DFT results

formula, case, functional, remark, log10 of the rate constant in s⁻¹ from the adsorbed state at 800 °C, log10 of the rate constant in s⁻¹ from the adsorbed state at 1000 °C
otherwise hydrogen-terminated Si(001) 2x1 surface with rebonded SB-type steps, "reaction PH3(g) → PH2* + H* (dissociative adsorption) at the two atoms of the upper terrace's last dimer (bare Si and bare Si), surface cell area 4.73 nm²", transition-state theory on HSE06-D3(BJ)//r²SCAN+rVV10 with a ωB97M-V cluster correction, r2SCAN+rVV10 missed its lab check on barriers, 9.3, 9.8